hybrid DFT (HSE06) run on monoclinic Ga2O3, pair made of an iron dopant on a gallium site and a carbon dopant on an oxygen site (Fe_Ga–C_O), charge +3, spin 2, on the Ga site with 6 O at a mean 2.00 Å and the O site with 3 Ga at a mean 1.87 Å, about Cs symmetry, nucleus: O with 3 Ga at 1.87 to 2.09 Å and 1 Fe at 2.15 Å, 2.15 Å from the atom with the most spin finished: oxygen-17 hyperfine interaction tensor eigenvalue closest to zero = -7.81 MHz, intermediate-magnitude principal value of the ¹⁷O hyperfine tensor = -9.13 MHz, principal component of A(¹⁷O) with the largest absolute value = -16.6 MHz, core spin-polarisation contribution to A_iso(¹⁷O) = 1.86 MHz
DFT (r2SCAN) run on ZrSi2 (Cmcm), Rh on Si's site, the lowest of the inequivalent sites (remark: not checked against measurements) finished: dissolution energy of Rh with elemental bulk Rh and Si as reference states = -0.48 eV
BEEF-vdW on rev-vdW-DF2 geometries run on pristine NiAl(110), ordered monolayer of the phosphonic acid C11H26NO3P (R-PO(OH)2 → RPO3H* + ½ H2, R = 11-aminoundecyl), surface density 4.33 molecules per nm², 1 in each cell (remark: this kind of calculation missed its lab check; such changes were mostly too negative) finished: ΔΦ = -2.79 eV
ωB97M-V/SMD//B3LYP-D4 with 12 explicit outer waters plus a DLPNO-CCSD(T) correction found without them run on substitution equilibrium [Hf(OH)6]²⁻ + C2H5NO2 ⇄ [Hf(C2H3NO2)(OH)4]²⁻ + 2 H2O in aqueous medium, ligand, in any protonation state: acetohydroxamate (remark: not checked against measurements, and ωB97M-V/SMD's mean absolute error on binding constants is 2.5 log units; a structure keeps a stray imaginary mode) finished: common logarithm of the reaction equilibrium constant at 25 °C = 8.0
rev-vdW-DF2 run on SiMe3(NHSiMe3) adsorbed on bare TiN(111), ending in Ti, coverage 0.68 per nm², reacted: split into Si2C6H13N (on Ti) and 6 × H (on Ti), 6 C-H bonds opened (remark: the same calculation in r2SCAN+rVV10 missed its lab check; other products may be lower) finished: energy of reactive adsorption from the gas phase, negative for exothermic adsorption = -6.80 eV
r²SCAN+rVV10 on rev-vdW-DF2 geometries run on rutile TiO2, clean (110) surface, ordered monolayer of the phosphonic acid C10H6F17O3P (R-PO(OH)2 → RPO3H* + H*, R = 1H,1H,2H,2H-perfluorodecyl, H* on a surface anion) (remark: this kind of calculation missed its lab check; sensitive to the slab's thickness) finished: optimal packing density among 2.09, 2.61 and 3.49 (lowest energy per molecule) = 2.09 molecules/nm²
r²SCAN+rVV10 run on polar Pca2₁ phase of ZrO2 with 3.12 cat.% Si and 3.12 cat.% Ti, fully relaxed, one Zr30SiTiO64 special quasirandom structure (SQS), single-domain, x_1 along the long axis and x_3 along P, with P referenced to fluorite (remark: not checked against measurements; the polar phase is strongly distorted) finished: piezoelectric stress constant e31 = 0.10 C/m², piezoelectric stress constant e32 = -2.69 C/m², piezoelectric stress constant e15 = -0.10 C/m², piezoelectric stress constant e24 = 1.33 C/m²
r²SCAN+rVV10 run on capacitor at V = 0 (film: wurtzite Al0.67Sc0.33N (0001), both electrodes: TiN (111) with Ti termination), 8 cation planes thick, ordered alloy with zigzag chains of the rarer cation, rock-salt TiN strained to fit the film, single domain, with Y in place of all the outermost cations at its top interface, polarized toward the top interface, planes counted from the interface that the polarization points away from (remark: not checked against measurements; the electrode is strained by up to 5.6%; an interface reacted) finished: N(EF) in cation plane 7 = 0.022 per eV per cation, N(EF) in cation plane 8 = 0.28 per eV per cation
TASK run on O-vacancy defect with SH added, near the a-SiO2/a-InGaZnO4 heterointerface, 1.3 Å from interface 1 on the amorphous InGaZnO4 side (remark: one site in one model; the glass itself may hold the carrier; the passivant doesn't stay bonded at the defect; includes a wider rearrangement of the stack; an unsure charge correction; the same calculation in HSE06 missed its lab check) finished: defect level (+5/+1) above EV of a-InGaZnO4 = 0.81 eV
DFT (r2SCAN) run on bulk GaN (P63mc) in which hafnium occupies 2.78% of the gallium positions (impurity density 1.2×10²¹ cm⁻³), ordered doping, neutral 3m-symmetry centers, lattice parameters constrained to those of the undoped r2SCAN crystal (remark: not checked against measurements) finished: mean bond distance between the hafnium atom and its first neighbours = 2.026 Å, min. NN distance of Hf = 2.024 Å, longest bond length around Hf = 2.034 Å, off-site displacement of the hafnium atom = 0.04 Å, ⟨dNN⟩ of the replaced atom in the pure host = 1.948 Å
DFT (r2SCAN) run on o-HfO2 (Pca21), pair made of interstitial hydrogen and a magnesium dopant on a hafnium site (H_i–Mg_Hf), charge -1, C1 symmetry, local vibrational mode: the 2nd highest of 2, a bend or wag of H across its bond to O finished: harmonic frequency ω = 899 cm⁻¹
transition-state theory with Eckart tunneling on PW6B95-D3(BJ)//ωB97X-D3(BJ) run on the gas-phase reaction Ru(acac)2(CO) + SiH3NHSiH3 → RuH(N(SiH3)2)(acac)2(CO), second reactant: a molecular model of an imide bridge; surface modeled: silicon nitride; acac: acetylacetonate (remark: not checked against measurements) finished: log10 of the bimolecular rate constant in cm³/(molecule·s) at 100 °C (high-pressure limit) = -33.6, log10 of the bimolecular rate constant in cm³/(molecule·s) at 200 °C (high-pressure limit) = -29.9, log10 of the bimolecular rate constant in cm³/(molecule·s) at 300 °C (high-pressure limit) = -27.5, log10 of the bimolecular rate constant in cm³/(molecule·s) at 400 °C (high-pressure limit) = -25.7
transition-state theory on RPBE//r²SCAN+rVV10 run on α-cristobalite SiO2(101) with 4.9 single silanols per nm², reaction O-AlMe(OiPr)* + NH2 → O-Al(OiPr)(CH2)* + NH3 (hydrogen abstraction by a radical; following O-H* + AlMe2(OiPr) → O-AlMe(OiPr)* + CH4; the grafted Al is bonded to one O and one OH of the surface), 1.63 nm² cell (remark: not checked against measurements; a higher saddle may lie on the way; a lower path may exist; depends by tenths of an eV on whether the radical is hydrogen-bonded; depends on whether the radical takes a hydrogen bond) finished: log10(k/s⁻¹) from the adsorbed state at 100 °C = 7.7, log10(k/s⁻¹) from the adsorbed state at 200 °C = 9.0
PBE0-D3(BJ)//ωB97X-D3(BJ) run on gas-phase ligand-exchange reaction In(CH3)2F + Al(CH3)3 → In(CH3)3 + Al(CH3)2F (remark: not checked against measurements) finished: reaction enthalpy ΔHr (298 K) = -78.6 kJ/mol
rev-vdW-DF2 run on Ni(tmeda)Cl2 adsorbed on Al-terminated Ni2Al3(10-11), tmeda: tetramethylethylenediamine finished: change in zero-point energy upon adsorption = -0.03 eV, net Bader charge of the adsorbate = -2.80 e, work-function difference between the surface with and without the adsorbate, one adsorbate per 1.93 nm² = -0.59 eV, harmonic ν_max of the adsorbate = 3063 cm⁻¹
r²SCAN+rVV10 run on Si0.5Ge0.5(100) 2×1 with a single Cl bonded to each dimer atom, etch step (*Ge)2(*GeCl)SiCl + Cl(g) → (*Ge)2SiCl2 + *GeCl• (Cl• breaking the Si-Ge dimer bond, from the Si side), site with one Si atom initially bonded to one Cl (2.04 Å) and three Ge (2.38, 2.39, 2.46 Å), 1.22 nm² surface cell (remark: one random arrangement of the alloy; without the halogen atom's spin-orbit coupling) finished: zero-point correction to the adsorption energy before reaction = 0.01 eV, difference in zero-point vibrational energy between the product and the separated reactants = 0.03 eV
RPBE//rev-vdW-DF2 run on atomic Ni adsorbate on Si-terminated NiSi2(111) with a preadsorbed Si density of 7.8 per nm², in-plane cell area 1.15 nm² (remark: the same calculation in rev-vdW-DF2 missed its lab check on clean surfaces) finished: formation energy, Ni(s) reference = -0.44 eV, weakening of adsorption relative to the clean surface (positive if weaker) = -0.04 eV
r²SCAN with semicore states run on amorphous oxide of In and Ga in the atomic ratio 1:2, Ga atom (bonded to 4 O at 1.78 to 1.89 Å), melt-quench model no. 8, without defects (remark: such values missed their lab check; a learned potential made the glass) finished: ⁷¹Ga NMR quadrupolar coupling parameter C_Q = -18.3 MHz
HSE06-D3//r²SCAN+rVV10 run on RuCp2 adsorbed on AlN(10-10), with one OH on each top Al and one H on each top N, 1.08 intact molecules per nm² (remark: not checked against measurements; the surface is metastable, as it has a lower form) finished: adsorption energy (negative if bound) = -0.62 eV
transition-state theory on r²SCAN+rVV10 run on a single Hf adatom at a B step (with a triangular microfacet) of Cu(111) (remark: this method missed its lab check on barriers; the adatom is metastable, as it's lower once it enters or rearranges the surface; only a scale, as the barrier is under 3 kT) finished: hop frequency per pathway on the terrace at 25 °C = 1.8e+11 s⁻¹, hop frequency per pathway on the terrace at 100 °C = 2.7e+11 s⁻¹, hop frequency per pathway on the terrace at 250 °C = 4.5e+11 s⁻¹, hop frequency per pathway on the terrace at 400 °C = 6e+11 s⁻¹
ωB97M-V/C-PCM//B3LYP-D4 run on oxidation of the Ge-Ge bond in the SiGe cluster model GeH(GeH3)(SiH3)-GeH3 by aqueous H2O2, +3 explicit H2O, 1 M etchant, 1-step oxidation (remark: this method missed its lab check) finished: TS free energy vs. isolated reactants (2 new Ge-O bonds, Ge-Ge and O-O cleaved) at 25 °C = 175.6 kJ/mol
r²SCAN+rVV10 run on β-Si3N4(0001) (NH2: 6.0 nm⁻², NH: 6.0 nm⁻²), band of the N-C stretch of CH3 bonded to N (mixed with the N-C stretch of CH2 bonded to C and N; C-C stretch of CH3 bonded to C; one mode per cell) at the reacting site after the step N-Hf(NH2)(NEtMe)2* + NH3 → N-Hf(NH2)2(NEtMe)* + HNEtMe (earlier: Hf(NEtMe)4 binds at N-H and loses NEtMe as HNEtMe, then NH3 replaces the grafted group's NEtMe with NH2, releasing HNEtMe), in-plane cell area of 1.5 nm² (remark: such values missed their lab check in r2SCAN+rVV10; the product may have lower forms) finished: harmonic frequency ω = 1132 cm⁻¹
PBEsol ΔSCF on r²SCAN+rVV10 geometries run on hydroxylated wz-ZnO(0001) (5.6 μ-OH nm⁻²), surface Zn atom (bonded to 3 O, and to N of the adsorbate; 1.4 Å below the adsorbate-free surface's top heavy atom; one of 2 alike) beside intact adsorbed N2H4, θ = 0.92 nm⁻² (remark: the slab has an unscreened polarization field; the slab's own field lowers the top's lines by roughly 0.2 eV against the substrate's; a bond of the surface opens) finished: Zn 2p3/2 chemical shift referenced to the substrate's own Zn 2p3/2 line = 0.37 eV
DFT (r2SCAN) run on a-In–Ga–Zn–O with cation ratio In:Ga:Zn = 5:1:6, Zn atom (with a share of the trapped electrons; neighbours O at 1.96, 2.07 and 2.07 Å; nearest metal Zn at 2.75 Å; 1.81 Å from the defect) at an O vacancy with one H 3.3 Å away (charge -1; as H on metal; the missing O was bonded to 2 In and 2 Zn; the metals nearest to the vacant site are In at 1.6 Å, Zn at 1.8 Å, Zn at 2.0 Å, Zn at 2.3 Å and Zn at 3.6 Å) (remark: not checked against measurements; a learned potential made the glass; it may ionize in a larger cell; metals trap two of the electrons, and in HSE06 such forms are almost never as stable as charge +1; without the cell's charged background, about 0.2 eV higher per unit of positive charge; with the core hole its sign may differ) finished: ΔEB(Zn 1s, initial state) with respect to the pristine-film Zn average = 0.51 eV, initial-state Zn 1s core-level binding energy shift relative to the same atom in the defect-free structure = 0.57 eV
DFT (r2SCAN) run on hexagonal GaN, pair made of a phosphorus dopant on a nitrogen site and a lithium dopant on a gallium site (P_N–Li_Ga), lowest-energy configuration for each charge state (remark: not checked against measurements) finished: (-1/-2) thermodynamic transition level above the valence band edge = 1.52 eV, d(ET − EV)/dp, -1/-2 level = 12 meV/GPa, pressure derivative of the (-1/-2) level depth below the conduction-band minimum = 24 meV/GPa
DFT (r2SCAN) run on AlAs (F-43m) with 6.25% of the As atoms replaced by O (1.4×10²¹ cm⁻³), neutral dopant in a 3m configuration, repeated periodically, cell clamped at the dopant-free r2SCAN lattice, SO coupling ignored (remark: not checked against measurements) finished: doping-induced shift of the lowest sublevel of the split Ec (minority spin, ↓) = -0.661 eV, minority-spin spectral weight of the lowest CBM sublevel = 10 %, dopant-induced shift ΔE of the second-lowest sublevel of the minority-spin conduction-band edge = 0.029 eV, minority-spin spectral weight of the second-lowest level of the split conduction band edge = 64 %, doping-induced shift of the third-lowest level into which the conduction band edge splits, minority spin = 0.417 eV, third-lowest split CB-edge level spectral weight, minority spin = 21 %
HSE06 ΔSCF run on a-Al2O3/a-SiO2 stack, O atom (bonded to 3 Al at 1.76 to 1.81 Å; 3.2 Å from the defect's centre; 0.3 Å into the amorphous Al2O3 from the interface) at interstitial H (charge +1; 1.5 Å into the amorphous SiO2 from the interface) in a stack (remark: atoms' shifts narrowly missed their lab check; one small model of the interface; includes a wider rearrangement of the stack; not converged with the cell's size) finished: O 1s BE shift (reference: mean peak position inside the amorphous Al2O3, defect absent) = 1.14 eV
PBEsol on r²SCAN geometries run on initially bare Mo(100), then modified (added F: 7.6 per nm²), recoil ejection of F from the surface, kick along the outward normal to the F atom, which has 2 F-Mo bonds to the surface and lies 0.01 Å below the highest atom, 0.79 nm² cell at 0 K (remark: the same calculation in r2SCAN missed its lab check on differences between elements' cohesive energies) finished: single-point removal energy of neutral F with no geometry optimization = 5.88 eV
TASK on r²SCAN geometries run on Zn2SnO4 (P4122), with 12.5% of Zn replaced by Ta (3.1 × 10^21 cm^-3), periodically repeated neutral dopants, site with 6 O neighbors and point symmetry 1, r2SCAN lattice constants of the pristine host, no SOC (remark: not checked against measurements; its carriers are neither clearly free nor bound) finished: calculated ⟨EIB⟩ − EV of the lowest majority-spin gap impurity band = 0.23 eV, calculated minimum energy of the lowest spin-majority impurity band in the band gap, measured from the valence band maximum = 0.10 eV, calculated upper edge of the lowest impurity band for majority spin in the forbidden gap relative to the valence-band top = 0.35 eV, electron filling of the lowest-lying majority-spin impurity band within the bandgap = 100 %, localization on Ta of the lowest majority-spin impurity band in the gap = 1 %, share of the lowest majority-spin impurity band in the gap residing on Ta's neighboring atoms = 9 %
ωB97M-V/SMD//B3LYP-D4 run on first intermediate in the aqueous cleavage of the Si-O bond of Si(OH)3-OH by water (helped by HF), 3 further explicit waters, etchant at 1 mol/L, associative path; at this point: adduct finished: Si-O Wiberg bond order (bond to the leaving group) = 0.72, central Si atomic charge (IAO) = 1.89 e, IAO partial charge of the leaving oxygen atom = -0.92 e
r²SCAN-D4//ωB97X-D3(BJ) run on gas-phase abstraction Ti(CH3)2Cp2 + NH2 → Ti(CH2)(CH3)Cp2 + NH3 (remark: the same calculation in ωB97M-V missed its lab check on transition metals' reaction enthalpies) finished: reaction enthalpy ΔHr (298 K) = -45.1 kJ/mol
rev-vdW-DF2//r²SCAN+rVV10 run on initially bare bixbyite Y2O3(111), after adsorbing 1.5 HBr per nm², removal of one surface atom as H2O(g), 1.94 nm² cell (remark: not checked against measurements; an upper bound) finished: lowest-energy removal cost among the sites examined, any ligands taken off the surface = 3.22 eV